{"formula": "Ni₃C (trinickel carbide)", "sg": "No. 167", "xc": "r²SCAN", "wavenumber shift per unit pressure of the highest-lying mode [cm-1/GPa]": 3.5, "Grüneisen constant of the highest-frequency vibration": 1.09, "smallest Gruneisen parameter of phonon modes at 50 cm-1 and above": -0.6, "K0 [GPa]": 216}